Computed values

## γ-InSe (R3m) with Si on 2% of the In sites (3.4×10²⁰ cm⁻³), bulk layered crystal, periodic array of neutral dopants, site beside 3 Se and 1 In (in its layer's lower half, along z), at the undoped r2SCAN+rVV10 lattice, site symmetry 3m
r2SCAN on r2SCAN+rVV10 geometries results
remark: not checked against measurements; another form is close in energy, and other methods may prefer it
change from spin-orbit coupling in the Fermi level's depth in the band (undoped host with as many electrons in rigid bands): -0.003 eV

## freestanding Hf0.5Zr0.5O2 membrane with (001) faces and 6 cation layers, derived from the monoclinic P21/c polymorph, Hf and Zr in alternate planes, 2×1 cell, bare, doped with 1 Ge for Hf per 53 Å² cell, dopants in the second cation layer at the face with the lower vacuum level before doping
one-shot HSE06 on r2SCAN+rVV10 orbitals and geometries results
remark: not checked against measurements
solution energy (taking up rutile GeO2 and giving off monoclinic HfO2): 0.519 eV per Ge

## monoclinic HfO2 [P2_1/c], complex of a titanium substitutional on hafnium and a lutetium substitutional on hafnium, ground-state structure at each charge state q
DD-r2SCAN results
remark: not checked against measurements
transition level above valence band (+1/0): 0.81 eV
pressure coefficient of the transition level's height above the valence band (+1/0): 1 meV/GPa
pressure coefficient of the transition level's depth below the conduction band (+1/0): 6 meV/GPa

## wurtzite AlN [P63mc], Be on Al's site next to Zr on Al's site, in its lowest form at each charge
HSE06 results
remark: not checked against measurements
transition level above the valence band top at a hydrostatic volume change of -1.5% (0/-1): 5.035 eV
transition level above the valence band top at a hydrostatic volume change of +1.5% (0/-1): 4.962 eV
transition level above the valence band top at -2% biaxial strain in the (001) plane (0/-1): 5.278 eV
transition level above the valence band top at +2% biaxial strain in the (001) plane (0/-1): 4.723 eV
transition level above the valence band top at -1% strain under uniaxial stress along [100] in the most favourable orientation (0/-1): 5.027 eV
transition level above the valence band top at +1% strain under uniaxial stress along [100] in the most favourable orientation (0/-1): 4.933 eV